Computed values

## amorphous multicomponent oxide with In, Ga and Zn cations in a mole ratio of 2:1:3, Ga atom (bonded to 4 O at 1.82 to 1.90 Å) (the higher in coupling of 2 such), pristine structure from quench run 7
HSE06 on r²SCAN geometries results
remark: such values missed their lab check; a learned potential made the glass
C_Q (e²qQ/h) of ⁷¹Ga: 20.4 MHz

## Si, interstitial Ni atom neighboring a substitutional Sn impurity, N↑ − N↓ equivalent to 1 μB at q = +1 and 0 μB at q = 0
DFT-HSE06 results
remark: the pair isn't bound at some charges; from an extrapolated curve; such barriers missed their lab check, and real ones can be far lower
classical hole-capture energy barrier from the crossing of the configuration-coordinate curves, initial charge 0: 0.01 eV

## VN (vanadium nitride) [No. 187], La atom occupying a vanadium lattice site
optB86b-vdW on r²SCAN geometries results
remark: not checked against measurements
solution energy of La relative to bulk La and bulk V: 7.19 eV

## amorphous indium-gallium oxide (1:5 In:Ga), In atom (with a share of the trapped electrons; neighbours O at 2.19, 2.22, 2.32 and 2.33 Å; nearest metal Ga at 2.78 Å; 2.63 Å from the defect) at interstitial H (charge -1; as a hydroxyl; nearest metals Ga at 2.4 Å, In at 2.6 Å, Ga at 2.7 Å, Ga at 2.9 Å and Ga at 2.9 Å)
HSE06 ΔSCF on r²SCAN geometries results
remark: not checked against measurements; a learned potential made the glass; metals trap two of the electrons, and in HSE06 such forms are almost never as stable as charge +1; without the cell's charged background, about 0.2 eV higher per unit of positive charge
In 3d XPS binding energy shift vs. the mean over In atoms in the defect-free film: -0.61 eV

## cubic Y2O3 [Ia-3], Al on Y's site next to F on O's site, charge -1, C1 symmetry, atom: the defect's F, with 3 Y and 1 O as neighbours
DFT-r2SCAN results
remark: the structure may be metastable in r2SCAN
on-site force constant along the stiffest axis (all other atoms fixed): 11.1 eV/Å²
on-site IFC (intermediate axis, other atoms fixed): 5.02 eV/Å²
on-site IFC (softest axis, other atoms fixed): 2.26 eV/Å²

## amorphous In-Ga-Zn oxide (In:Ga:Zn = 3:1:1), O atom (bonded to 1 In, 1 Ga and 1 Zn; 3.61 Å from the defect) at an O vacancy holding two H (charge 0; as two H on metals; the missing O was bonded to 2 In and 1 Ga; nearest metals In at 1.8 Å, Ga at 2.0 Å, In at 2.9 Å, Zn at 3.1 Å and In at 3.3 Å)
HSE06 on r²SCAN geometries results
remark: such values missed their lab check; a learned potential made the glass; includes a lasting rearrangement of the glass
¹⁷O QCC (C_Q): 5.50 MHz

## hydroxylated α-Al2O3(1-102) with 4.1 terminal and 4.1 bridging OH per nm², ordered monolayer of the silanetriol C10H7F17O3Si (O-H* + R-Si(OH)3 → O-Si(OH)2R* + H2O, R = 1H,1H,2H,2H-perfluorodecyl), 2-molecule cell, 2.74 molecules/nm²
r²SCAN+rVV10 on rev-vdW-DF2 geometries results
remark: not checked against measurements; the silanes aren't cross-linked
reaction energy per molecule relative to the uncoated surface and gas-phase molecules (negative = favorable): -2.83 eV

## AlN(0001), with OH on three in four of the top Al atoms and H2O on the rest, C atom (in C2H8N, which has no bond to the surface; bonded to 3 H and N; one of 2 alike) of reacted HNMe2 (turned into C2H8N (with H from the slab, with no bond to the surface)), coverage 1.00 per nm²
HSE06 ΔSCF on r²SCAN+rVV10 geometries results
remark: its lab check passed, but had no case like this; the slab has an unscreened polarization field; the surface is metastable, as it has a lower form; the slab's own field lowers the top's lines by roughly 0.55 eV against the substrate's; other products may be lower
C 1s binding energy (referenced to the vacuum level of the adsorbate-free surface, calibrated to one measured line): 291.79 eV

## ZnSe (zinc selenide), interstitial Se, charge 0, atom: Se with 1 Se at 2.33 Å and 2 Zn at 2.37 to 2.47 Å, part of the defect
PBEsol ΔSCF on r²SCAN geometries results
remark: such values missed their lab check, which had only other elements
Se 3d BE shift vs. pristine crystal: -0.27 eV

## individual molybdenum atom adsorbed on the (111) surface of platinum under an equibiaxial compressive strain of 3%
transition-state theory on RPBE with r²SCAN+rVV10's prefactor results
remark: not checked against measurements; functionals disagree on its spin; only a scale, as the barrier is under 3 kT
surface-diffusion hop rate per path, lowest-barrier direction, 250 °C: 1.3e+11 s⁻¹
surface-diffusion hop rate per path, lowest-barrier direction, 400 °C: 2.5e+11 s⁻¹

## cubic AsB [No. 216], As on the B site, N↑ − N↓ equivalent to 1 μB at q = +1 and 0 μB at q = 0
DFT-r2SCAN results
remark: such barriers missed their lab check, and real ones can be far lower
ΔE_b for e⁻ capture (Marcus), initial charge state +1: 0.80 eV

## gaseous Zr(OMe)3(SMe), name: (methanethiolato)trimethoxozirconium
binary-encounter-Bethe (BEB) theory on G0W0 levels//ωB97X-D3(BJ) results
remark: not checked against measurements
total EI cross section (70 eV): 26.9 Å²
total EI cross section (100 eV): 26.3 Å²
total EI cross section (200 eV): 21.0 Å²
total EI cross section (500 eV): 12.4 Å²
total EI cross section (1000 eV): 7.55 Å²

## GaP (gallium phosphide), Si atom occupying a Ga lattice site neighboring a Si atom occupying a Ga lattice site, charge 0, Cs symmetry, atom: the defect's Si with the longer distance to its nearest P, with 4 P and 1 Si as neighbours
DFT-r2SCAN results
remark: the structure may be metastable in r2SCAN
largest wavenumber from the one-atom partial Hessian (rest of the lattice frozen): 395 cm⁻¹
second-highest vibrational wavenumber from the single-atom partial Hessian (all other atoms frozen): 391 cm⁻¹
single-atom vibrational frequency in the softest direction with all other atoms frozen: 195 cm⁻¹

## amorphous Ni60Nb40 with one Nb atom replaced by Li, avg. over sites
DFT-r2SCAN results
remark: a learned potential made the glass
net atomic charge of Li from Bader analysis: 0.84 e
volume of the Bader basin of Li: 3.2 Å^3
local moment on the Li atom: 0 Bohr magnetons
separation of the lithium atom from its closest neighbor: 2.54 Å

## gaseous SiMe3(OiPr), name: isopropoxytrimethylsilane
binary-encounter-Bethe (BEB) theory on G0W0 levels//ωB97X-D3(BJ) results
remark: not checked against measurements
total EI cross section (10 eV): 0.00528 Å²
total EI cross section (12 eV): 0.461 Å²
total EI cross section (15 eV): 2.44 Å²
total EI cross section (20 eV): 7.88 Å²
total EI cross section (30 eV): 15.7 Å²
total EI cross section (50 eV): 22.0 Å²

## amorphous gallium-zinc oxide (1:1 Ga:Zn), Ga atom (bonded to 4 O at 1.81 to 1.87 Å), pristine structure from quench run 4
HSE06 on r²SCAN geometries results
remark: such values missed their lab check; a learned potential made the glass
C_Q (e²qQ/h) of ⁷¹Ga: 7.5 MHz

## atomic I adsorbed on Si-terminated MnP-type RhSi(011) (axes b < a < c) precovered with 8.8 I per nm², 1.58 nm² cell
RPBE//rev-vdW-DF2 results
remark: the same calculation in rev-vdW-DF2 missed its lab check on clean surfaces; the layer rearranges into a higher form than its reference, and a lower one may exist
energy of adsorption (negative = exothermic): -0.01 eV
adsorption energy penalty vs. the clean surface (positive = weaker binding): 1.90 eV

## the reaction SiH3Cl* → SiH3* + Cl* on Si-terminated tetragonal MoSi2(112) precovered with 6.5 Br per nm², 1.24 nm² cell
rev-vdW-DF2 results
remark: this method missed its lab check on clean surfaces' barriers; the surface itself rearranges; the layer rearranges into a higher form than its reference, and a lower one may exist; the layer has a lower arrangement that the search missed; the barrier may be too high, as the path starts above the reactants' lowest state
reverse barrier referenced to the products adsorbed separately: 1.87 eV

## reaction Rh(acac)(cod)* → Rh(CH3C(O)CHC(CH2)O)(cod)* + H* on Rh(211) precovered with 7.9 NH per nm², 1.78 nm² cell, acac: acetylacetonate, cod: 1,5-cyclooctadiene
harmonic transition-state theory on RPBE//rev-vdW-DF2 results
remark: may be too fast, as any rise to the separated fragments isn't counted; the reactant is unbound in this method, so this means little
log10 of the forward rate constant in s⁻¹ at 200 °C: -1.5
log10 of the forward rate constant in s⁻¹ at 300 °C: 0.8
log10 of the forward rate constant in s⁻¹ at 400 °C: 2.5

## bulk SnF4 [I4/mmm], etch reaction SnF4(s) + 3 NH3(g) → SnF(NH2)3(g) + 3 HF(g)
RPBE//r²SCAN+rVV10 results
remark: only r2SCAN+rVV10 has a lab check's verdict
energy of the overall reaction per atom removed: 1.76 eV

## InP (indium phosphide), Rh atom occupying an In lattice site, N↑ − N↓ equivalent to 0 μB at q = +2 and 1 μB at q = +1
HISS + one-dimensional multiphonon theory with HSE06 coupling results
remark: such values missed their lab check badly, and real capture can be far faster
hole capture cross-section σ_p at 300 K via direct multiphonon emission, defect charge q = +1 before capture: 1.1e-15 cm²

## clean (110) surface of tungsten, surface W atom (bonded to 10 W, and to 2 C and Ni of the adsorbate; level with the adsorbate-free surface's top heavy atom) beside the adsorbed product of the step Ni(CO)4 → Ni(CO)3* + CO*, adsorbed at a surface density of 0.88 × 10¹⁴ per cm²
PBEsol ΔSCF on r²SCAN+rVV10 geometries results
remark: its lab check passed, but had no case like this; the product may have lower forms
W 4f7/2 core-level binding energy relative to E_F (calibrated against one experimental peak): 31.14 eV
E_B(W 4f7/2) − E_B(substrate W 4f7/2): -0.25 eV

## alpha-AlF3 [R-3c], Pb on Al's site
r²SCAN with HSE06 band edges results
remark: such peaks were too low in GaN; this method missed its lab check on levels
PL band maximum ħω_max for radiative capture of a CBM electron in charge state 0: 3.80 eV

## Ru_Ti defect 5.1 Å beneath the Si/Ti-terminated (210) surface of TiSi, setting with a > c > b
r²SCAN+rVV10 on rescaled rev-vdW-DF2 geometries results
remark: the same calculation in rev-vdW-DF2 missed its lab check on pure metals
formation energy of substitutional Ru on the Ti site (referenced to the elemental solids): 1.42 eV

## ZnF2 (110), ligand transfer F* + SiCl3(CH3) → Cl* + SiFCl2(CH3), which hands Cl to a top Zn atom (originally bonded to 5 F), A = 1.65 nm² per surface cell
HSE06-D3(BJ)//r²SCAN+rVV10 results
remark: not checked against measurements
energy of the most stable bound configuration located relative to reactants at infinite separation: -1.75 eV
ΔE from the most strongly bound state found to the isolated products: 1.04 eV

## As vacancy in the interface region of Al2O3 on As-terminated In0.5Ga0.5As(001), interface 1, upper (001) surface of In0.5Ga0.5As, As-terminated, adjoining Al2O3: site 3.8 Å within In0.5Ga0.5As, bonded to 2 Ga + 2 In
DFT-r2SCAN results
remark: one site in one model; one charge is only metastable; includes a wider rearrangement of the stack; not converged with the cell's size; the same calculation in HSE06 missed its lab check
+1/-1 CTL relative to the In0.5Ga0.5As VBM: 0.26 eV
-1/-2 CTL relative to the In0.5Ga0.5As VBM: 0.54 eV

## individual titanium atom adsorbed on the (111) surface of iridium under an equibiaxial compressive strain of 3%
DFT-PBEsol results
remark: not checked against measurements
hopping diffusion barrier E_hop along the lowest-barrier direction: 0.340 eV

## gaseous TeCl(NHtBu), name: (tert-butylamido)chlorotellurium
PBE0-D3(BJ)//ωB97X-D3(BJ) results
remark: not checked against measurements; the ion is at best metastable
adiabatic IP: 7.69 eV

## (001)-oriented polar orthorhombic Hf0.5Zr0.5O2 (space group Pca2_1) between short-circuited titanium-terminated TiN(111) electrodes, ordered alloy, 10 cation layers thick, TiN (NaCl structure) strained to the film's in-plane lattice, single-domain state, abrupt interfaces, polarization zero at cubic fluorite
RPBE on r²SCAN+rVV10 geometries results
remark: not checked against measurements; the film became distorted at an interface
electric field across the film thickness (negative when opposing the polarisation): -1.9 MV/cm

## O vacancy near the interface of monoclinic HfO2(001) on amorphous SiO2, 0.5 Å into the monoclinic HfO2 from interface 2, total charge +2, reaction: H in the O vacancy + H on a nearby anion → the vacancy + H2
DFT-r2SCAN results
remark: one path at one site in one model; an end point may not be fully relaxed; more than one step, with one saddle converged; the path dips below its start; not checked against measurements
activation barrier in the forward direction: 0.36 eV

## aq. reaction forming TiF3(OH) plus Ti(OH)4 from HF plus Ti(OH)3(OTiF2(OH)), undissociated species, c = 1 mol/L, pure H2O as implicit solvent only
ωB97M-V/SMD//B3LYP-D4 results
remark: checked against only a few measurements; the continuum hydrates HF too weakly
ΔG_rxn at 25 °C: -22.9 kJ mol⁻¹
reaction electronic energy: -1.1 kJ mol⁻¹

## cubic In2O3, interstitial F atom neighboring a Ga atom occupying an In lattice site, charge 0, spin 1/2, on the In site with 6 O at a mean 2.18 Å, about C1 symmetry, nucleus: F with 2 In at 2.11 to 2.14 Å and 1 O at 2.34 Å, part of the defect, 2.34 Å from the atom with the most spin
DFT-HSE06 results
net unpaired spin inside the atomic Voronoi polyhedron: 0.048 electrons
PAW-sphere s spin population of the atom: 0.001 electrons
site-projected net spin of p character (PAW sphere): 0.047 electrons